DFT results

formula, symmetry, theory, max. Γ phonon freq. (computed cell) [cm⁻¹], energy relative to the composition-weighted average of Sb2Se3 and Bi2Se3 in their Pnma forms [meV atom⁻¹]
BiSb3Se6, Pmn2_1, PET-OMat-S+D3(BJ) (machine-learned potential), 208.4, 1.331